Computed values

Formula  Symmetry  Case  Method  Remark  Result
gas-phase reaction AlCl2(dmae) → AlCl2 + dmae  -  dmae: 2-dimethylaminoethoxo  a collision-limit estimate on ωB97M-V//PBE0-D3(BJ)  not checked against measurements  log10 of an upper bound on the high-pressure rate constant in s⁻¹ (200 °C) -45.7; log10 of an upper bound on the high-pressure rate constant in s⁻¹ (300 °C) -34.1; log10 of an upper bound on the high-pressure rate constant in s⁻¹ (400 °C) -25.9
homogeneous gas-phase silylation step HfCl4 + Si2H6 → Hf(SiH3)Cl3 + SiH3Cl  -  -  PBE0-D3(BJ)//ωB97X-D3(BJ)  not checked against measurements  reaction enthalpy at 298 K 112.8 kJ/mol
α-quartz SiO2  P3221  B on Si's site next to C on O's site, charge 0, spin 1/2, about C1 symmetry, nucleus: Si with 3 O at 1.62 to 1.63 Å and 1 C at 1.85 Å, 1.85 Å from the atom with the most spin  r²SCAN on HSE06 geometries  the isotropic part lacks core polarization  isotropic ²⁹Si hyperfine coupling a 58.8 MHz; axial ²⁹Si hyperfine coupling b (A∥ = a + 2b) -3.40 MHz
hydroxylated monoclinic HfO2(-111) surface (2.3 terminal OH/nm², 2.3 bridging OH/nm²)  -  C atom (in C12H30HfN3; bonded to 2 H, N, C and Hf) of the adsorbed product of the step O-H* + Hf(NEt2)4 → O-Hf(NEt2)3* + HNEt2, adsorbed at an areal density of 0.76/nm²  HSE06 ΔSCF on r²SCAN+rVV10 geometries  not checked against measurements; the product may have lower forms  core-level C 1s binding-energy shift (relative to C bonded to 2 H, N and C in gaseous Hf(NEt2)4) 0.12 eV
bare W(110)  -  Ti atom (in C8H23N4Ti; bonded to H and 4 N) of reacted Ti(NMe2)4 (split into C8H23N4Ti (on W) and H (on W)), coverage 0.88 per nm²  r²SCAN+rVV10  other products may be lower  bond length Ti-H 1.88 Å; shortest bond length Ti-N 1.95 Å; longest bond length Ti-N 2.05 Å; height above the adsorbate-free surface's top heavy atom 2.7 Å
H at an interstitial site in amorphous In-Ga-Zn oxide (In:Ga:Zn = 1:1:4 at. ratio)  -  156-atom supercell, sample 6  DFT (r2SCAN)  a learned potential made the glass; not checked against measurements; the RPA puts such levels lower in energy  transition level below conduction band (+1/-1, between each charge's most stable site, counting only the hydride at -1) -0.99 eV
gaseous Mo(NHSi(NH2)3)F5  -  -  ωB97X-D3(BJ)  -  dipole moment 6.30 D
fluorite-type PtAl2  Fm-3m, No. 225  -  r²SCAN + Boltzmann transport  this method missed its lab check  phonon-limited resistivity at 295 K 6.74 μΩ cm; phonon-limited resistivity at 373 K 8.77 μΩ cm; phonon-limited resistivity at 673 K 16.4 μΩ cm
V(C5H5)2 as a crystalline solid  -  molecular solid, P21/c, 2 f.u. per primitive cell  r²SCAN+rVV10//rev-vdW-DF2  the same calculation in rev-vdW-DF2 missed its lab check on differences between like compounds; melting and decomposition are ignored; a very soft mode may overstate the entropy and pressure  log10 of the vapor pressure in Pa (0 °C) -1.4; log10 of the vapor pressure in Pa (25 °C) -0.1; log10 of the vapor pressure in Pa (50 °C) 1.0; log10 of the vapor pressure in Pa (100 °C) 2.8; sublimation temperature at a vapor pressure of 1 Torr 353 K
wurtzite-type AlN with zinc substituted on 25% and hafnium on 25% of the cation sites  -  zero external stress, random alloy modelled by one Al24Zn12Hf12N48 SQS  r²SCAN+rVV10  -  mean Bader charge of Al 2.49 e; mean Bader charge of Zn 1.09 e; mean Bader charge of Hf 2.33 e; mean Bader charge of N -2.10 e
reaction Si(CH3)(OC(CH3)(CHC(CH3)(O)))* → acac* + SiCH3* on Mo(110)  -  acac: acetylacetonate  harmonic transition-state theory on optB88-vdW//rev-vdW-DF2  the same calculation in rev-vdW-DF2 missed its lab check on barriers  log10 of the forward rate constant in s⁻¹ (200 °C) 12.6; log10 of the forward rate constant in s⁻¹ (300 °C) 12.7; log10 of the forward rate constant in s⁻¹ (400 °C) 12.7; log10 of the backward rate constant in s⁻¹ (300 °C, per site at unit coverages) 5.2
gas-phase dissociation FeCp(CO)2⁺ → Fe(CO)2⁺ + Cp  -  -  ωB97M-V//ωB97X-D3(BJ)  not checked against measurements  dissociation energy at 0 K 3.29 eV